Calculated properties

Calculations on Mo(acac)2* → Mo(acac)* + acac* on Mo(111) (acac: acetylacetonate) with r2SCAN+rVV10//rev-vdW-DF2 (remark: the same calculation in rev-vdW-DF2 missed its lab check; an earlier saddle may be higher) yield an Ea from the adsorbed reactant of 0.22 eV.